Calculated properties

- BaAgGa11 [C2/m]: DFT-r2SCAN calculated band gap E_g 0.0 eV
- Pt2GaSi [P21/m]: DFT-r2SCAN calculated band gap E_g 0.0 eV